- SmNbB4 (Cmmm, No. 65), spin-orbit: if heavy: r²SCAN electron-phonon resistivity at 300 K along the direction of highest conductivity 23.83 μΩ-cm, ratio of the resistivity along the least conductive direction to that along the most conductive 1.48, r2SCAN Ziman electron-phonon resistivity at 77 K, SOC-corrected where applicable 2.37 μΩ-cm, temperature coefficient of the phonon-limited resistivity at 300 K (r2SCAN, with any spin-orbit correction) 0.468 % per K, Drude momentum relaxation time of electrons at 300 K in r2SCAN, with any spin-orbit coupling correction included 26.3 fs, plasma frequency ωp (r²SCAN, with any spin-orbit correction) 2.51 eV
- PdAu3 (I4/mmm, No. 139): r²SCAN magnetization M 0.00 Bohr magnetons per atom